Computed values

r2SCAN meta-GGA run on CrGaPt (space group Cm) finished: d ln μ/d ln V of the magnetic moment μ = 0.74, incompressibility K = 146 GPa
r²SCAN+rVV10 run on Br₃PaS (space group C2/m) finished: E_above_hull = 39 meV atom⁻¹, E_coh per atom = 4.46 eV atom⁻¹, calculated density = 5.58 g cm⁻³, formation energy E_f calculated with spin–orbit coupling (SOC) = -1.594 eV atom⁻¹
r2SCAN meta-GGA run on Cr₄MnNb₅ (space group P4/mmm) finished: bare conduction-electron plasma energy Ep = 5.95 eV, lowest principal unscreened plasma frequency = 5.16 eV, ħω of the lowest plasmon = 11.14 eV, solar-weighted absorptance of an optically thick sample = 39 %, light transmittance τv of a 10 nm layer = 12 %, spectral width of the hyperbolic regime = 0.00 eV
r2SCAN meta-GGA run on NiPt₂Zn₃ (space group P3̄m1) finished: heat of formation = -0.47 eV atom⁻¹